Simulation summary

Formula & Space group & Method & Remark & Calculated E_gap (HOMO-LUMO) [eV] \\
\hline
Co4B6O13 & No. 217 & DFT-LDA & not the ground state & 0.000 \\